Simulation summary

r2SCAN predicts that the Σ5 (110)/(7-10)[001] asymmetric tilt grain boundary in diamond-cubic Si (remark: from thin grains and few k-points, so it can be tenths of an eV off) has a highest occupied level relative to the bulk valence band maximum of -0.06 eV and a lowest empty level relative to the bulk conduction band minimum of 0.09 eV.
PBEsol predicts that the (011) twin boundary in monoclinic HfO2 (remark: from thin grains and few k-points, so it can be tenths of an eV off; the two grains' band edges are offset, which narrows the gap; may depend on the cell's size) has a highest occupied level relative to the bulk valence band maximum of 0.04 eV and a lowest empty level relative to the bulk conduction band minimum of 0.26 eV.
PBEsol predicts that the [1-10] asymmetric tilt Σ3 (771)/(113) GB of C (diamond structure) (remark: from thin grains and few k-points, so it can be tenths of an eV off; the two grains' band edges are offset, which narrows the gap; a lower structure may exist; may depend on the cell's size) has a highest occupied level relative to the bulk valence band maximum of -0.04 eV and a lowest empty level relative to the bulk conduction band minimum of -2.34 eV.
r2SCAN predicts that the Σ59 (7-13)[11-2] symmetric tilt grain boundary in rock-salt MgO (remark: from thin grains and few k-points, so it can be tenths of an eV off; the two grains' band edges are offset, which narrows the gap) has a highest occupied level relative to the bulk valence band maximum of 0.08 eV and a lowest empty level relative to the bulk conduction band minimum of -1.53 eV.
r2SCAN gives the Σ43 (335)[1-10] symmetric tilt grain boundary in diamond-cubic Ge (remark: from thin grains and few k-points, so it can be tenths of an eV off; may depend on the cell's size) a highest occupied level relative to the bulk valence band maximum of -0.22 eV and a lowest empty level relative to the bulk conduction band minimum of -0.11 eV.